HSE run on ZrScN2 (space group P4/mmm) finished: density of states within about 0.2 eV of the Fermi level = 0.184 states/eV per atom, mean Fermi velocity = 10.47 10⁵ m/s